| Formula | Space group | System | Method | Remark | Energy of substitution [eV] |
|---|---|---|---|---|---|
| Hf2CN | P-3m1 | Zr substituting for Hf, 1 in 18 | DFT (PBEsol) | - | 0.02 |
| MgZnSe2 | P-4m2 | In substituting for Mg, 1 in 8 | MACE-MPA-0 (machine-learned potential) | - | 1.70 |
| MoRe2Se4 | No. 1 | W substitutional on Re (W_Re) (site 2 of 4), 1 of 8 replaced | DFT (r2SCAN) | - | 0.23 |
| GaAlBi2 | P-4m2 | Sn substituting for Ga, 1 in 8 | PBEsol+D3(BJ) | doubtful: it includes the strain energy of another functional's geometry | 0.26 |
| ZrTiS3Se | No. 156 | As substitutional on Se (As_Se), 1 of 4 replaced | DFT (LDA) | doubtful: it includes the strain energy of another functional's geometry | 1.75 |
| ordered W0.5Mo0.5C | No. 164 | S substitutional on C (S_C), 1 of 18 replaced | DFT (LDA) | - | -0.46 |
| InGa2AlO6 | R3 | Mg substituting for Al, 1 in 4 | revPBE | doubtful: it includes the strain energy of another functional's geometry | 2.71 |
| Co3PtSi4 | No. 146 | Ga substitutional on Co (Ga_Co), 1 of 12 replaced | DFT (PBEsol) | - | 3.35 |